Simulation summary

## β-Be3N2(10-10) surface, film 9.8 angstroms in thickness
PBEsol results
ionization energy: 5.08 eV

## Al5P2AsSb2 (R3m), (11-20) surface, 8.2 Å film
LDA results
ionization energy: 5.27 eV

## orthorhombic Ag2HgSI2(100) surface (Cmc21), film 13.6 angstroms in thickness
r2SCAN results
ionization energy: 6.17 eV

## Cd2HgSeTe2 (Cmc21), (010) surface, 7.8 Å film
HSE12 results
ionization energy: 5.97 eV

## orthorhombic Hf2WTiO8(100) surface (Imm2), film 10.0 angstroms in thickness
HSE06 results
ionization energy: 5.13 eV

## monoclinic KAuBr3(100) surface (C2/m), film 21.5 angstroms in thickness
r2SCAN results
ionization energy: 5.78 eV

## orthorhombic Rb2PdCl3I(110) surface (Amm2), film 6.2 angstroms in thickness
sX-LDA results
ionization energy: 6.30 eV

## orthorhombic AgGaS2(010) surface, film 11.9 angstroms in thickness
HISS results
ionization energy: 7.03 eV

## monoclinic BaGaSnSb3(010) surface (P21/m), film 9.0 angstroms in thickness
r2SCAN results
ionization energy: 4.03 eV

## monoclinic BaCuBiSe3(010) surface (P21/m), film 10.4 angstroms in thickness
r2SCAN results
ionization energy: 4.19 eV

## V2CdBr6, Ti substituting for vanadium in a sheet, substitution level 1/10
vdW-DF-cx results
ionization energy: 4.04 eV

## tetragonal Na4SnSe4(001) surface (P-421c), film 3.6 angstroms in thickness
r2SCAN results
ionization energy: 5.76 eV

## trigonal ScInN2(11-20) surface (P3m1), film 8.9 angstroms in thickness
PBEsol results
ionization energy: 4.46 eV

## Si2CGe (Fmm2), (110) surface, 6.5 Å film
PBEsol results
ionization energy: 4.77 eV

## TaO2I (Cmcm), sheet, 2 layers
LDA results
ionization energy: 5.70 eV

## monoclinic BaScAuSe3(010) surface (P21/m), film 8.1 angstroms in thickness
HSE06 results
ionization energy: 5.36 eV

## orthorhombic CdZnSSe(110) surface (Pmn21), film 14.0 angstroms in thickness
PBEsol results
ionization energy: 5.81 eV

## trigonal LiRhS2(10-10) surface (P-3m1), film 9.3 angstroms in thickness
HSE06 results
ionization energy: 5.87 eV

## rhombohedral In5N2PAs2(11-20) surface (R3m), film 5.9 angstroms in thickness
r2SCAN results
ionization energy: 5.18 eV

## Li4SrBi2 (R-3m), (11-20) surface, 4.8 Å film
PBEsol results
ionization energy: 3.43 eV

## Cd3Hg2S4Te (Imm2), (010) surface, 8.5 Å film
PBEsol results
ionization energy: 5.06 eV

## trigonal Ac2SiBr2 (P-3m1), 2D sheet, 1-layer-thick film
rVV10 results
ionization energy: 4.77 eV

## GdScO3 (P21/m), (010) surface, 7.7 Å film
HSE12s results
ionization energy: 5.84 eV

## Na2TiO3, (001)-oriented slab, thickness ≈ 8 Å, K substituted for the outermost Na
r2SCAN results
ionization energy: 4.25 eV

## monoclinic La5YAs6(010) surface (C2/m), film 12.8 angstroms in thickness
r2SCAN results
ionization energy: 3.33 eV

## MgCuAs, (11-20)-oriented slab, ~8 Å thick, indexed on the ordered crystal's axes, outermost Mg replaced by Hg
HSEsol+SOC results
ionization energy: 5.09 eV

## monoclinic Bi5Sb7(010) surface (Cm), film 6.6 angstroms in thickness
HSE06 results
ionization energy: 4.72 eV

## InGaAl3P5 (Imm2), (100) surface, 7.8 Å film
LDA results
ionization energy: 5.63 eV

## tetragonal Tl2SeCl2Br4(101) surface (I4/m), film 17.4 angstroms in thickness
EV93 results
ionization energy: 6.20 eV

## monoclinic RhSbSe4 (C2/m), 2D sheet, 2 layers thick
r2SCAN results
ionization energy: 5.78 eV

## IrSbS (Pca21), (100) surface, 12.1 Å film
TASK results
ionization energy: 4.87 eV

## monoclinic Ga6P5Sb(010) surface (Cm), film 5.9 angstroms in thickness
r2SCAN+rVV10 results
ionization energy: 4.98 eV